## MnNi4 (space group No. 87), (121)-oriented surface
r2SCAN results
surface energy: 2.01 J/m²